Si(100)-(2×1):H (one H on each dimer atom) with 1.7 H per nm² replaced by Br, reaction H(surface) + HBr(g) → Br(surface) + H2(g), surface unit cell of 1.18 nm² by RPBE//r2SCAN+rVV10 (remark: r2SCAN+rVV10 missed its lab check on metals) → mean energy of reaction for building up this coverage from zero -0.69 eV, average reaction energy from 0.8 per nm² to this coverage -0.69 eV
single indium atom adsorbed on a suspended InSe monolayer by HSE06 (remark: depends on the cell's size; not checked against measurements) → binding energy of the free neutral atom to the sheet (positive if bound) 1.11 eV
amorphous InGaZnO4, In atom (with a share of the trapped electrons; neighbours O at 2.11, 2.12, 2.19 and 2.36 Å; nearest metal In at 3.07 Å; 1.75 Å from the defect) at an O vacancy (charge 0; the missing O was bonded to 3 In and 1 Ga; nearest metals In at 1.8 Å, In at 2.0 Å, In at 2.2 Å, Ga at 2.4 Å and Ga at 3.3 Å) by r2SCAN (remark: such values missed their lab check, which had only other elements; a learned potential made the glass) → ¹¹⁵In C_Q -144 MHz, η_Q 0.20
DEA reaction of an isolated La(SH) molecule yielding La⁻ and neutral SH by ωB97M-V//ωB97X-D3(BJ) (remark: not checked against measurements; spin-contaminated; an atom's spin-orbit lowering may be too small) → thermodynamic threshold (T = 0 K) 3.58 eV
amorphous In-Ga-Zn-O (In:Ga:Zn = 3:1:2), In atom (bonded to 5 O; to 6 O without the defect; 2.29 Å from the defect) at an O vacancy holding one H (charge +1; as H on metal; the missing O was bonded to 3 In; nearest metals In at 2.0 Å, In at 2.3 Å, In at 2.5 Å, Zn at 3.6 Å and In at 3.7 Å) by r2SCAN (remark: not checked against measurements; a learned potential made the glass; without the cell's charged background, about 0.2 eV higher per unit of positive charge; with the core hole its sign may differ) → ΔE_B(In 1s, initial state) with respect to the pristine-film In average -0.45 eV, initial-state chemical shift of the In 1s XPS binding energy from the same atom's defect-free value 0.21 eV
(Ga, Ta) co-doped rutile TiO2 with 2 Ga and 2 Ta on Ti sites in 8 formula units, lowest in energy of the arrangements tried, relaxed to σ_ij = 0, Cm space group by r2SCAN+rVV10 (remark: not checked against measurements) → Ti-site ECoN 5.8, greatest distance of any Ti atom from its ideal site 0.14 Å, mean Ga–X distance (X = bonded atom) 1.983 Å, min. Ga bond length 1.941 Å, Ga-site ECoN 5.9, greatest distance of any Ga atom from its ideal site 0.05 Å
CF2 on GaN(0001) where each top Ga atom carries either OH (three in four) or H2O (one in four), coverage 0.95 × 10¹⁴ cm⁻², molecular state by HSE06-D3//r2SCAN+rVV10 (remark: not checked against measurements; the slab has an unscreened polarization field; the surface is metastable, as it has a lower form; at best metastable, as a reacted form is lower in r2SCAN+rVV10) → adsorption energy (negative if bound) -0.65 eV
the reaction NiO(Cp)* → NiO* + (Cp)* on Ni(111) by rev-vdW-DF2 → breaking Ni-C bond distance at the TS 2.97 Å, magnitude of the TS imaginary frequency with the slab atoms held fixed 48 cm⁻¹, q_Bader(ads) at the TS -0.94 e, zero-point energy contribution to the forward activation barrier -0.02 eV
wurtzite ZnO with Li on 4.17% of the cation sites and Y on 4.17% of the cation sites, stress-free, one quasi-random Zn44Li2Y2O48 cell by r2SCAN+rVV10 → average Born effective charge of Zn perpendicular to the c axis 2.07 e, mean c-axis Born effective charge of Zn 2.12 e, average Born effective charge of Li perpendicular to the c axis 1.04 e, mean c-axis Born effective charge of Li 1.07 e, average Born effective charge of Y perpendicular to the c axis 3.37 e, mean c-axis Born effective charge of Y 3.57 e
amorphous In-Ga-Zn-O (In:Ga:Zn = 2:1:2), In atom (bonded to 4 O; to 5 O without the defect; 2.42 Å from the defect) at an O vacancy (charge 0; the missing O was bonded to 3 In and 1 Ga; nearest metals Ga at 1.6 Å, In at 1.9 Å, In at 2.4 Å, In at 2.4 Å and Ga at 3.5 Å) by HSE06 on r2SCAN geometries (remark: such values missed their lab check, which had only other elements; a learned potential made the glass) → ¹¹⁵In C_Q -254 MHz
gaseous SiCl2(SH), name: dichloro(sulfanyl)silicon by ωB97M-V without VV10//ωB97X-D3(BJ) (remark: not checked against measurements) → mean electronic polarisability at zero frequency 11.7 Å^3
HfO2(-111) (monoclinic, fluorinated surface, 18.3 F/nm²), reaction Hf* + 4 F* + 2 SiH4(g) → Hf vacancy + HfH2F2(g) + 2 SiH3F(g) at a top Hf atom (originally bonded to already come out onto the surface, 6.3 Å from its site, and has 6 F), restructured surface, 1.31 nm² supercell by RPBE//r2SCAN+rVV10 (remark: r2SCAN+rVV10 missed its lab check on which materials etch; the surface has many rebuilt forms, and lower ones may exist; the surface is metastable, as it has a lower form) → total reaction energy per atom removed 3.26 eV